Zr2VAl3 in R-3m ([0001] axis strained uniaxially by +2.4%) was studied in r²SCAN, where its lowest optical phonon at the zone centre (negative if imaginary) equals 142.6 cm⁻¹.
Within HSE, Cd2MnSe3 in P6_3mc (remark: not the ground state) is found to have a magnetic moment of 0.83 μB/atom.
Within MS2, Hf4N3 in I4/mmm is found to have a theoretical band gap of 0.00 eV.
Hg2Mg3S5 in R3m was studied in HSEsol, where its volume equals 23.4 Å³/atom.